Simulation summary

An O atom (bonded to 3 In and 1 Zn; 3.76 Å from the defect) at an O vacancy holding one H (charge +1; as H on metal; the missing O was bonded to 2 In and 1 Ga; nearest metals Ga at 1.8 Å, In at 2.2 Å, In at 2.4 Å, Ga at 3.4 Å and Zn at 3.5 Å) in a-InGaZnO (In:Ga:Zn = 3:1:2) was studied in r²SCAN (remark: such values missed their lab check; a learned potential made the glass; the sign means little, as η is near 1), where its oxygen-17 quadrupolar coupling C_Q equals -1.59 MHz and its EFG asymmetry parameter η equals 0.90.
Within transition-state theory on rev-vdW-DF2//r2SCAN+rVV10, the reaction O-HfCl(OH)2* + H2O → O-Hf(OH)3* + HCl (co-reactant's ligand exchange; following O-H* + HfCl4 → O-HfCl3* + HCl and then O-HfCl3* + H2O → O-HfCl2(OH)* + HCl and then O-HfCl2(OH)* + H2O → O-HfCl(OH)2* + HCl; the grafted Hf is bonded to one O and one OH of the surface) on hydroxylated (101) surface of α-cristobalite SiO$_{2}$, 4.9 OH nm⁻², all single silanols (1.63 nm² cell) (remark: r2SCAN+rVV10 missed its lab check on barriers; the products lie above the transition state; the saddle may be that of another motion) is found to have a common logarithm of the barrier-crossing frequency per free site, in s⁻¹, from the gas at 1 Torr and 100 °C of 2.1, a common logarithm of the barrier-crossing frequency per free site, in s⁻¹, from the gas at 1 Torr and 200 °C of 2.2, a common logarithm of the barrier-crossing frequency per free site, in s⁻¹, from the gas at 1 Torr and 300 °C of 2.3, a common logarithm of the barrier-crossing frequency per free site, in s⁻¹, from the gas at 1 Torr and 400 °C of 2.4, a log10(k/s⁻¹) from the adsorbed state at 100 °C of 4.3 and a log10(k/s⁻¹) from the adsorbed state at 200 °C of 6.0.
Within PBE0-D3(BJ)//ωB97X-D3(BJ), the gas-phase dissociative ionization e⁻ + SiMe2(OSiMe3)2 → SiMe2(OSiMe3)⁺ + OSiMe3 + 2 e⁻ (parent molecule: octamethyltrisiloxane) (remark: not checked against measurements) is found to have a reaction threshold energy from thermochemistry at 0 K of 11.59 eV.
A pair made of a Fe interstitial defect and an In substitutional in diamond cubic silicon (charge 0, spin 3/2, about C2v symmetry, nucleus: Si with 3 Si at 2.33 to 2.34 Å, 1 Fe at 2.45 Å and 1 In at 2.62 Å, 2.45 Å from the atom with the most spin, mean of 2 alike) was studied in HSE06 (remark: the isotropic part lacks core polarization), where its eigenvalue of A(²⁹Si) closest to zero equals 0.81 MHz, its median-magnitude eigenvalue of A(²⁹Si) equals -2.39 MHz and its largest-magnitude principal value of the ²⁹Si hyperfine tensor equals 3.94 MHz.
Within r2SCAN on r2SCAN+rVV10 geometries, the reaction Si-H + HBr → Si-Br + H2 of one molecule with one Si-H bond in a-SiCN:H with 39 at.% H (modeled as Si$_{36}$N$_{22}$C$_{28}$H$_{54}$) (at one 1.5 Å bond picked for a low transition state, with the attacked Si bonded to 1 H, 2 N and 1 C, and the leaving H to 1 Si) (remark: barely checked against measurements; the glass is a bond-switching model; probably about 0.2 eV too low, to judge by coupled cluster on molecules) is found to have a ΔE‡ (relative to the separated gas molecule and glass) of 0.81 eV and an E$_{act}$ with respect to the molecule's most favorable state next to the bond of 1.06 eV.
Within r2SCAN+rVV10, the reaction N-MoF5* + NH3 → N-MoF4(NH2)* + HF (co-reactant's ligand exchange; following N-H* + MoF6 → N-MoF5* + HF; the grafted Mo is bonded to one N of the surface; one surface proton has also moved) on β-Si$_{3}$N$_{4}$(0001), surface coverage 6.0 NH$_{2}$ nm⁻² and 6.0 NH nm⁻² (1.50 nm² cell) (remark: this method missed its lab check on barriers; the saddle may be that of another motion) is found to have an energy barrier measured from the adsorbed state of 0.70 eV, a saddle-point energy relative to the separated reactants of 0.16 eV, an activation energy of the reverse reaction starting from the adsorbed products of 0.15 eV and an overall activation energy, largest rise from any state to a later one, with desorption included of 1.18 eV.
Within RPBE on r2SCAN geometries, La on Ir's site at the top of the slip by 1/6[11-2] on (111) in Ir (Fm-3m) (remark: not checked against measurements) is found to have a segregation energy at the site closest to the fault plane (negative = bound) of -0.709 eV.
Within r2SCAN on HSE06 geometries, substitutional P on the O site in monoclinic hafnia (P2$_{1}$/c) (charge +2, spin 1/2, on the O site with 3 Hf at a mean 2.08 Å, about C1 symmetry) (remark: this charge is never the stable one) is found to have a spin population summed over all Hf atoms of 0.13 electrons, a spin population summed over all O atoms of 0.31 electrons and a spin population summed over all P atoms of 0.55 electrons.
The reaction [C2H3O2]* + HfCp(OMe)3 → OMe* + [C2H3O2]Hf(C5H5)(OMe)2* (HfCp(OMe)3 = (cyclopentadienyl)trimethoxohafnium) at a full inhibitor layer of acetic acid (bound by AcOH → C2H3O2* + ½ H2; 7.4 per nm²) on bare W(110) (1.48 nm² cell) was studied in optB88-vdW//r2SCAN+rVV10 (remark: not checked against measurements; from a constrained structure, not a true saddle), where its E$_{TS}$ − E(separated reactants) equals 4.66 eV and its reaction barrier from the adsorbed state equals 5.36 eV.
R3c LiTaO$_{3}$ with a 180° domain wall on (10$\bar{1}$0) (the X wall, at -3% biaxial strain across the polar axis) was studied in r2SCAN+rVV10, where its ⟨d(Li)⟩ in the domain interior equals 2.080 angstrom, its ⟨d(Ta)⟩ in the domain interior equals 1.982 angstrom, its average bond length of Li at the domain wall equals 2.094 angstrom, its average bond length of Ta at the domain wall equals 1.975 angstrom, its ⟨d(Li)⟩, saddle point of wall motion equals 2.078 angstrom and its ⟨d(Ta)⟩, saddle point of wall motion equals 1.974 angstrom.
the gas-phase dissociative electron attachment e⁻ + TiCl2Br2 → TiCl2Br + Br⁻ was studied in PBE0-D3(BJ)//ωB97X-D3(BJ) (remark: not checked against measurements), where its reaction threshold energy from thermochemistry at 0 K equals -0.12 eV.
Mg+Hf co-substituted GaN in the zinc blende structure (cation site fractions: Mg 25%, Hf 25%) (stress-free, one quasi-random Ga24Mg12Hf12N48 cell) was studied in r²SCAN (remark: not checked against measurements), where its a-axis lattice parameter equals 4.663 angstrom.
the gas-phase reaction SnCl3(NMe2) → SnCl3 + NMe2 was studied in ωB97M-V//PBE0-D3(BJ) (remark: not checked against measurements), where its BDE at 298 K equals 243.0 kJ mol⁻¹, its ΔG (298 K, 1 bar) equals 188 kJ mol⁻¹, its ΔG (500 K, 1 bar) equals 149 kJ mol⁻¹ and its ΔG (700 K, 1 bar) equals 112 kJ mol⁻¹.
Within ωB97M-V with measured sublimation enthalpies, the reaction RuF5(g) + 5/6 (CH3)2NNH2(g) → Ru(s) + 5/3 HCN(g) + 5 HF(g) (remark: this method missed its lab check) is found to have a ΔH$_{r}$ at 298 K of -4.00 eV.
Within PBE0-D3(BJ), the gas-phase reaction Hf(OtBu)4 → Hf(OH)(OtBu)3 + Me2C=CH2 is found to have a magnitude of the imaginary frequency at the transition state of 1486 cm-1, a C-H distance of the breaking bond at the TS of 1.245 angstrom, an O-C distance of the breaking bond at the TS of 2.177 angstrom and a forming O-H bond length in the transition state of 1.433 angstrom.
Within r²SCAN, hexagonal CaRh$_{6}$As$_{4}$ (P$\bar{6}$m2) (r2SCAN structure) is found to have a G/A (ballistic) across (0001) of 0.404 ×10¹⁵ S/m², a G/A (ballistic) across (10$\bar{1}$0) of 0.387 ×10¹⁵ S/m², a G/A (ballistic) across (11$\bar{2}$0) of 0.396 ×10¹⁵ S/m² and a G/A (ballistic) across (10$\bar{1}$1) of 0.392 ×10¹⁵ S/m².